{"formula": "reaction Pt(CH2CHCH2)2(g) + SiH2I2(g) → PtSi(s) + 2 CH3CHCH2(g) + I2(g)", "xc": "r2SCAN+rVV10//rev-vdW-DF2", "remark": "this method missed its lab check, putting depositions too far uphill", "electronic contribution to the reaction energy [eV]": -2.08, "reaction free energy at 200 °C with each gas at 1 bar [eV]": -2.72, "reaction free energy at 300 °C with each gas at 1 bar [eV]": -2.88, "reaction free energy at 400 °C with each gas at 1 bar [eV]": -3.03}
{"formula": "reaction Ru(tmm)(CO)3(g) + 4 SiHCl3(g) → RuSi(s) + 3 SiCl4(g) + 2 C2H2(g) + 3 CO(g) + 3 H2(g)", "case": "tmm: trimethylenemethane", "xc": "rev-vdW-DF2", "remark": "this method missed its lab check, putting depositions too far uphill", "electronic contribution to the reaction energy [eV]": 5.81, "reaction free energy at 200 °C with each gas at 1 bar [eV]": 1.45, "reaction free energy at 300 °C with each gas at 1 bar [eV]": 0.66, "reaction free energy at 400 °C with each gas at 1 bar [eV]": -0.12}
{"formula": "reaction 2 MoOCl4(g) + 7 SiH2I2(g) → MoSi2(s) + MoO2Cl2(g) + 3/2 SiCl4(g) + 7/2 SiI4(g) + 7 H2(g)", "xc": "rev-vdW-DF2", "remark": "this method missed its lab check, putting depositions too far uphill", "electronic contribution to the reaction energy [eV]": -5.44, "reaction free energy at 200 °C with each gas at 1 bar [eV]": -6.95, "reaction free energy at 300 °C with each gas at 1 bar [eV]": -7.22, "reaction free energy at 400 °C with each gas at 1 bar [eV]": -7.50}
{"formula": "reaction 1/2 Co2(CO)8(g) + 6 SiH2Cl2(g) → CoSi2(s) + 4 SiHCl3(g) + 4 CO(g) + 4 H2(g)", "xc": "rev-vdW-DF2", "remark": "this method missed its lab check, putting depositions too far uphill", "electronic contribution to the reaction energy [eV]": 1.29, "reaction free energy at 200 °C with each gas at 1 bar [eV]": -2.17, "reaction free energy at 300 °C with each gas at 1 bar [eV]": -2.81, "reaction free energy at 400 °C with each gas at 1 bar [eV]": -3.45}
{"formula": "reaction Ru(Me-amd)2(CO)2(g) + 2 H2O(g) → Ru(s) + 2 CH3NC(CH3)NCH2(g) + 2 CO2(g) + 3 H2(g)", "case": "Me-amd: N,N'-dimethylacetamidinate", "xc": "RPBE//rev-vdW-DF2", "remark": "this method missed its lab check, putting depositions too far uphill", "electronic contribution to the reaction energy [eV]": 2.36, "reaction free energy at 200 °C with each gas at 1 bar [eV]": -0.72, "reaction free energy at 300 °C with each gas at 1 bar [eV]": -1.22, "reaction free energy at 400 °C with each gas at 1 bar [eV]": -1.72}
{"formula": "reaction Ni(iPr-amd)2(g) + 4 SiH2I2(g) → NiSi2(s) + 2 CH3CH(CH3)NC(CH3)NC(CH3)CH3(g) + 2 SiI4(g) + 5 H2(g)", "case": "iPr-amd: N,N'-diisopropylacetamidinate", "xc": "RPBE//rev-vdW-DF2", "remark": "this method missed its lab check, putting depositions too far uphill", "electronic contribution to the reaction energy [eV]": -0.61, "reaction free energy at 200 °C with each gas at 1 bar [eV]": -3.34, "reaction free energy at 300 °C with each gas at 1 bar [eV]": -3.82, "reaction free energy at 400 °C with each gas at 1 bar [eV]": -4.30}
{"formula": "reaction 2 RhAl(s) + [RhCl3]2(g) → 2 AlCl3(s) + 4 Rh(s)", "xc": "optB88-vdW//rev-vdW-DF2", "remark": "this method missed its lab check, putting depositions too far uphill", "electronic contribution to the reaction energy [eV]": -8.08, "reaction free energy at 200 °C with each gas at 1 bar [eV]": -6.66, "reaction free energy at 300 °C with each gas at 1 bar [eV]": -6.38, "reaction free energy at 400 °C with each gas at 1 bar [eV]": -6.11}
{"formula": "reaction MoCl4(g) + Si2H6(g) → Mo(s) + 2 SiCl2(g) + 3 H2(g)", "xc": "rev-vdW-DF2", "remark": "this method missed its lab check, putting depositions too far uphill", "electronic contribution to the reaction energy [eV]": -0.04, "reaction free energy at 200 °C with each gas at 1 bar [eV]": -1.93, "reaction free energy at 300 °C with each gas at 1 bar [eV]": -2.28, "reaction free energy at 400 °C with each gas at 1 bar [eV]": -2.63}
{"formula": "reaction Ta((CH3)3CN)(N(CH3)2)3(g) + 2 SiHCl3(g) → TaSi2(s) + CH3C(CH2)CH3(g) + 2 CH3NCH2(g) + 2 HCN(g) + 3/2 H2(g) + 6 HCl(g)", "xc": "optB88-vdW//rev-vdW-DF2", "remark": "this method missed its lab check, putting depositions too far uphill", "electronic contribution to the reaction energy [eV]": 11.80, "reaction free energy at 200 °C with each gas at 1 bar [eV]": 4.21, "reaction free energy at 300 °C with each gas at 1 bar [eV]": 2.86, "reaction free energy at 400 °C with each gas at 1 bar [eV]": 1.50}
{"formula": "reaction Rh(hfac)(CO)2(g) + 3 HCOOH(g) → Rh(s) + 10 CO(g) + 1/2 H2(g) + 6 HF(g)", "case": "hfac: hexafluoroacetylacetonate", "xc": "rev-vdW-DF2", "remark": "this method missed its lab check, putting depositions too far uphill", "electronic contribution to the reaction energy [eV]": 7.52, "reaction free energy at 200 °C with each gas at 1 bar [eV]": -2.49, "reaction free energy at 300 °C with each gas at 1 bar [eV]": -4.37, "reaction free energy at 400 °C with each gas at 1 bar [eV]": -6.24}
{"formula": "reaction RuSi(s) + SiH2I2(g) → 1/2 Ru2Si3(s) + 1/2 SiI4(g) + H2(g)", "xc": "RPBE//rev-vdW-DF2", "remark": "not checked against measurements", "electronic contribution to the reaction energy [eV]": -0.22, "reaction free energy at 200 °C with each gas at 1 bar [eV]": -0.38, "reaction free energy at 300 °C with each gas at 1 bar [eV]": -0.41, "reaction free energy at 400 °C with each gas at 1 bar [eV]": -0.44}
{"formula": "reaction Co(iPr-dad)2(g) + AlI3(g) + 2 H2(g) → CoAl(s) + 4 C2H4(g) + 4 HCN(g) + 3/2 I2(g) + 4 CH4(g)", "case": "iPr-dad: 1,4-diisopropyl-1,4-diazabutadiene", "xc": "optB88-vdW//rev-vdW-DF2", "remark": "this method missed its lab check, putting depositions too far uphill", "electronic contribution to the reaction energy [eV]": 7.68, "reaction free energy at 200 °C with each gas at 1 bar [eV]": -0.20, "reaction free energy at 300 °C with each gas at 1 bar [eV]": -1.71, "reaction free energy at 400 °C with each gas at 1 bar [eV]": -3.20}